Calculated properties

Calculations on a Zn atom (bonded to 4 O; 3.06 Å from the defect) at an O vacancy holding one H (charge -1; as H on metal; the missing O was bonded to 1 In, 1 Ga and 1 Zn; nearest metals In at 2.0 Å, Zn at 2.0 Å, Ga at 2.0 Å, Ga at 3.0 Å and Zn at 3.7 Å) in a-InGaZnO<sub>4</sub> at a low density of 4.75 g/cm³ with r2SCAN (remark: not checked against measurements; a learned potential made the glass; it may ionize in a larger cell; metals trap two of the electrons, and in HSE06 such forms are almost never as stable as charge +1; without the cell's charged background, about 0.2 eV higher per unit of positive charge; with the core hole its sign may differ) yield an initial-state Zn 1s binding-energy shift (relative to its element's mean in the defect-free film) of 0.06 eV and an initial-state Zn 1s binding-energy shift (relative to the same atom without the defect) of 0.00 eV.